Simulation summary

Task: estimate the DFT-PBE result for aluminum antimonide(110) surface (13.2 Å film).
Answer: surface energy 0.55 J/m2

Task: estimate the PET-MAD-S 1.6+D3(BJ) (machine-learned potential) result for Al<sub>4</sub>GeO<sub>8</sub>(001) surface (space group C2/m, #12) (7.6 Å film).
Answer: surface energy 1.78 J/m2

Task: estimate the PET-MAD-S 1.6 (machine-learned potential) result for Hf<sub>2</sub>Ti<sub>2</sub>CN<sub>3</sub>(11-20) surface (space group R-3m, #166) (6.3 Å film).
Answer: surface energy 3.16 J/m2

Task: estimate the DFT-PBE result for the (10-10) surface of TiPdGe (space group P-62m) (15.4 Å film).
Answer: surface energy 1.69 J/m2

Task: estimate the PET-OMAD-S (machine-learned potential) result for the (10-10) surface of ScInN2 (space group R-3m) (4.7 Å film).
Answer: surface energy 2.46 J/m2

Task: estimate the PET-OMat-S (machine-learned potential) result for hexagonal tantalum disilicide(0001) surface (10.9 Å film).
Answer: surface energy 1.96 J/m2

Q: What does MACE-MPA-0 (machine-learned potential) give for Ru<sub>3</sub>Sb(111) surface (space group Pm-3m, #221) (9.0 Å film)?
A: The surface energy is 1.20 J/m2.

Q: What does DFT (LDA) give for the (100) surface of InGa2Al3Sb6 (space group C2) (6.7 Å film) (remark: doubtful: it includes the strain energy of another functional's geometry)?
A: The surface energy is 0.69 J/m2.